Calculated properties

With r2SCAN meta-GGA, we obtain for ErIrGe (space group Pnma, No. 62) (remark: 4f moments left out) a net magnetic moment μ of 0.00 μ_B/atom.
With rev-vdW-DF2, we obtain for YPtAs (space group P6_3/mmc, No. 194) a net magnetic moment μ of 0.00 μ_B/atom.
Calculations on Cu2CdGeTe2S2 (space group C2, No. 5) with B3LYP yield a net magnetic moment μ of 0.00 μ_B/atom.
Calculations on ludwigite-type Ni2CrO2(BO3) with r2SCAN+U yield a net magnetic moment μ of 0.00 μ_B/atom.
Calculations on WMoB (space group Fmmm, No. 69) with r2SCAN meta-GGA yield a net magnetic moment μ of 0.00 μ_B/atom.
With r2SCAN meta-GGA, we obtain for Ba4FeIrO8 (space group Cmmm, No. 65) a net magnetic moment μ of 0.00 μ_B/atom.
Calculations on LaBi3Ti3O12 (space group Pc, No. 7) with r2SCAN+rVV10 yield a net magnetic moment μ of 0.00 μ_B/atom.
Calculations on NH4ScCl4 (space group I4_1/a, No. 88) with r2SCAN meta-GGA yield a net magnetic moment μ of 0.00 μ_B/atom.
With r2SCAN meta-GGA, we obtain for LuPtAl (space group Pnma, No. 62) a net magnetic moment μ of 0.00 μ_B/atom.
With r2SCAN+rVV10, we obtain for LiZr2Sb3 (space group P-4m2, No. 115) a net magnetic moment μ of 0.00 μ_B/atom.
Calculations on Sr2Rh12As7 (space group P-6, No. 174) with r2SCAN meta-GGA yield a net magnetic moment μ of 0.00 μ_B/atom.
Calculations on MgHfPd (space group P4/nmm) with r2SCAN meta-GGA yield a net magnetic moment μ of 0.00 μ_B/atom.
With r2SCAN meta-GGA, we obtain for Zr5AlSb3 (space group P6_3/mcm, No. 193) a net magnetic moment μ of 0.00 μ_B/atom.
With r2SCAN meta-GGA, we obtain for Ca2Ga2SiO6(OH)2 (space group I-42m, No. 121) a net magnetic moment μ of 0.00 μ_B/atom.
Calculations on La2SmSi2 (space group P4/mbm, No. 127) with r2SCAN+rVV10 (remark: 4f moments left out; the magnetic order is undecided) yield a net magnetic moment μ of 0.15 μ_B/atom.
With r2SCAN meta-GGA, we obtain for Ti3GeN2 (space group P6_3/mmc, No. 194) a net magnetic moment μ of 0.00 μ_B/atom.
With r2SCAN meta-GGA, we obtain for YCu2Al (space group Fm-3m, No. 225) a net magnetic moment μ of 0.00 μ_B/atom.
With r2SCAN meta-GGA, we obtain for potassium indium tungstate (space group P-3m1, No. 164) a net magnetic moment μ of 0.00 μ_B/atom.
Calculations on KNaTiO3 (space group C2/c, No. 15) with HSE06 hybrid DFT yield a net magnetic moment μ of 0.00 μ_B/atom.
Calculations on Pt7Cu5 (space group Pmm2) with r2SCAN+rVV10 yield a net magnetic moment μ of 0.00 μ_B/atom.
With HSE06 hybrid DFT, we obtain for Ba3GaSbO7 (space group I4mm) a net magnetic moment μ of 0.00 μ_B/atom.
With r2SCAN+rVV10, we obtain for CsSbO3 (space group R-3, No. 148) a net magnetic moment μ of 0.00 μ_B/atom.
With r2SCAN+rVV10, we obtain for PuBi2 (space group Cmcm, No. 63) a net magnetic moment μ of 0.00 μ_B/atom.
With HSE06 hybrid DFT, we obtain for NaLa5Mg4W4O24 (space group Cm, No. 8) a net magnetic moment μ of 0.00 μ_B/atom.
With r2SCAN+rVV10, we obtain for N2S3O (space group Cc, No. 9) a net magnetic moment μ of 0.00 μ_B/atom.
Calculations on Pr2CuBi4 (space group P-4m2, No. 115) with r2SCAN+rVV10 (remark: 4f moments left out) yield a net magnetic moment μ of 0.00 μ_B/atom.
With HSE06 hybrid DFT, we obtain for ZnBe2Se3 (space group Imm2, No. 44) a net magnetic moment μ of 0.00 μ_B/atom.
With r2SCAN+rVV10, we obtain for TaBe2 (space group Fd-3m) a net magnetic moment μ of 0.00 μ_B/atom.
Calculations on FeSiB (space group Cmcm) with r2SCAN meta-GGA yield a net magnetic moment μ of 0.83 μ_B/atom.
With rev-vdW-DF2, we obtain for InSbTe3 (space group R3m, No. 160) a net magnetic moment μ of 0.00 μ_B/atom.
Calculations on ThAl2 (space group P6/mmm) with r2SCAN meta-GGA yield a net magnetic moment μ of 0.00 μ_B/atom.
Calculations on Tm2AlS (space group Cmcm, No. 63) with HSE06 hybrid DFT (remark: 4f moments left out) yield a net magnetic moment μ of 0.00 μ_B/atom.